Calculated properties

Q: What does revTPSS give for gallium-site mercury (HgGa) in InGaTe2 (R-3m, no. 166) (1 in 7)?
A: The N(E) within ~0.4 eV of E_F is 0.385 states/eV per atom.